[r2SCAN+rVV10, from the optical spectrum] GaIn3Pt2 (No. 132): plasma frequency of the Drude term = 7.36 eV
[r2SCAN, from the optical spectrum] IrCaB (No. 64): plasma frequency of the Drude term = 2.99 eV
[r2SCAN, from the optical spectrum] AlZr3C2 MAX phase: plasma frequency of the Drude term = 3.46 eV
[r2SCAN, from the optical spectrum] Au2GaAl3 (P-4m2): plasma frequency of the Drude term = 7.66 eV
[PBEsol, from the optical spectrum] Zn6Rh4Sr (No. 187), wavelength: 633, thickness: 10: plasma frequency of the Drude term = 3.82 eV
[r2SCAN, from the optical spectrum] Li2Sb (No. 225): plasma frequency of the Drude term = 4.62 eV
[r2SCAN+rVV10, from the optical spectrum] TiHf2C2Cl2 (No. 166): plasma frequency of the Drude term = 3.35 eV
[r2SCAN+rVV10, from the optical spectrum] SrAs (P63/mmc): plasma frequency of the Drude term = 4.52 eV
[r2SCAN, from the optical spectrum] AlTi2N MAX phase: plasma frequency of the Drude term = 3.94 eV
[r2SCAN, from the optical spectrum] BaRh4Sn6 (P-6m2): plasma frequency of the Drude term = 3.50 eV
[PBE, from the optical spectrum] SrTl3 (Pm-3m), wavelength: 633, thickness: 10: plasma frequency of the Drude term = 6.85 eV
[r2SCAN, from the optical spectrum] Nb2Sr2O5 (No. 123): plasma frequency of the Drude term = 3.13 eV
[r2SCAN, from the optical spectrum] Li2NiRu3Si2 (P-4m2), wavelength: 633, thickness: 10: plasma frequency of the Drude term = 5.97 eV
[r2SCAN, from the optical spectrum] Pt4RhRu2H (No. 139): plasma frequency of the Drude term = 6.35 eV
[r2SCAN+rVV10, from the optical spectrum] AcLiSb2Se (No. 129): plasma frequency of the Drude term = 5.43 eV
[r2SCAN, from the optical spectrum] ScPd2Ga (Fm-3m): plasma frequency of the Drude term = 5.94 eV